SrCuCrF6 [P212121, no. 19] by r2SCAN+U -> crystallographic density Dx 4.32 g/cm^3, energy relative to competing phases 84 meV per atom
Au3IrOF4 [P1] by r2SCAN -> crystallographic density Dx 10.93 g/cm^3, energy relative to competing phases 36 meV per atom, cohesive energy Ec 3.57 eV atom⁻¹, D(EF) 0.35 per eV per atom
Mn2CoZn [Fm-3m, no. 225] by r2SCAN -> crystallographic density Dx 7.51 g/cm^3, energy relative to competing phases 41 meV per atom, cohesive energy Ec 3.31 eV atom⁻¹, D(EF) 0.43 per eV per atom
Sc3Se4 [C2/m, no. 12] by r2SCAN+rVV10 -> crystallographic density Dx 4.74 g/cm^3, cohesive energy Ec 5.33 eV atom⁻¹, D(EF) 0.328 per eV per atom
Sn3As8 [I213, no. 199] by r2SCAN -> crystallographic density Dx 4.48 g/cm^3, energy relative to competing phases 35 meV per atom, cohesive energy Ec 2.97 eV atom⁻¹
LaV3SiBi [Amm2, no. 38] by r2SCAN -> crystallographic density Dx 7.00 g/cm^3, energy relative to competing phases 220 meV per atom, cohesive energy Ec 4.71 eV atom⁻¹, D(EF) 0.63 per eV per atom
TlF2 [R-3m, no. 166] by r2SCAN -> crystallographic density Dx 8.04 g/cm^3, cohesive energy Ec 3.28 eV atom⁻¹
Zr6Si [Pbcm, no. 57] by r2SCAN -> crystallographic density Dx 6.23 g/cm^3, energy relative to competing phases 133 meV per atom, cohesive energy Ec 5.77 eV atom⁻¹, D(EF) 1.16 per eV per atom
Fr2KSb [F-43m, no. 216] by r2SCAN+rVV10 -> crystallographic density Dx 5.50 g/cm^3
Cd5Mn2Fe8Ga6S28 [I-42m, no. 121] by r2SCAN -> crystallographic density Dx 3.75 g/cm^3, energy relative to competing phases 41 meV per atom, cohesive energy Ec 3.74 eV atom⁻¹
strontium orthoborate [R-3c, no. 167] by r2SCAN+rVV10 -> crystallographic density Dx 4.33 g/cm^3, energy relative to competing phases -87 meV per atom, cohesive energy Ec 6.38 eV atom⁻¹
ZnPtCrO3 [P3m1, no. 156] by r2SCAN+U -> crystallographic density Dx 8.74 g/cm^3, energy relative to competing phases 82 meV per atom, D(EF) 0.08 per eV per atom